We ran PBE on RuNbO₄ (Cmmm, no. 65) (applied [001]–[010] shear of +2.25%) and found that its net magnetic moment μ is 0.2 μ_B/atom.